Calculated properties

Formula  Case  Method  Remark  Result
HCO* on Al/Co-terminated CoAl(110) precovered with 3.3 Al(CH3)/nm²  0.91 nm² cell  optB88-vdW//rev-vdW-DF2  the same calculation in rev-vdW-DF2 missed its lab check on clean surfaces  ΔEf (vs. CH4(g), H2O(g), H2(g)) 0.81 eV; adsorption energy relative to that on the clean surface (positive = destabilized) -0.02 eV
transition state in the aqueous oxidation of the Ge-Si bond of GeH(SiH3)2-SiH3 (a cluster model of SiGe) by H2O2 with HCl  3 further explicit waters, etchant at 1 mol/L, its parts already together, one-step oxidation; at this point: Ge-O forms, Si-O forms, Ge-Si breaks, O-O breaks and 2 H transfers  ωB97M-V/SMD//B3LYP-D4  -  Wiberg bond order (WBO) of the germanium–silicon bond to the leaving group 0.71; IAO atomic charge at the Ge centre -0.15 e; IAO charge q(Si) of the leaving atom 0.67 e; WBI(Ge–O, forming) 0.15